DFT results

RPBE + harmonic transition-state theory on rescaled r2SCAN geometries and vibrations gives C hopping between interstitial positions in nickel monosilicide (No. 62) (parallel to [100], where diffusion is fastest, CH4 and H2 partial pressures of 1 bar each, dilute-solution approximation, ignoring compound formation) (remark: not checked against measurements; one hop wasn't confirmed by a DFT saddle, so a barrier may be higher; reaching this path from the most stable site may cost more) a base-10 logarithm of the permeability in atoms per meter per second at 100 °C of -38.3, a base-10 logarithm of the permeability in atoms per meter per second at 400 °C of -8.9 and a base-10 logarithm of the permeability in atoms per meter per second at 800 °C of 5.0.